DFT results

B2 AgMg by LDA+SOC -> density of states within about 0.2 eV of the Fermi level 0.287 states/eV per atom, mean Fermi velocity 12.87 10⁵ m/s
Ir4Zn3Sn (space group I4/mmm) by LDA -> density of states within about 0.2 eV of the Fermi level 0.252 states/eV per atom, shear modulus (Hill average) 98.63 GPa, Young's modulus (Hill average) 261.3 GPa, elastic constant C11 393.4 GPa, elastic constant C12 147.6 GPa, elastic constant C13 200.6 GPa